Calculated properties

compound, space group, theory, Bader partial charge averaged over Pb sites [e], Bader partial charge averaged over U sites [e], Bader partial charge averaged over O sites [e]
Pb2UO5, No. 15, r²SCAN, 1.43, 2.97, -1.16